First-principles data

Compound & Symmetry & Case & Theory & Bader charge of the Rh atom (defect charge +2) [e] & Bader charge of the Rh atom (defect charge +1) [e] & Bader charge of the Rh atom (defect charge 0) [e] \\
\hline
wurtzite CdS & P6₃mc & rhodium substitutional on cadmium & r2SCAN+rVV10 & 0.66 & 0.65 & 0.62 \\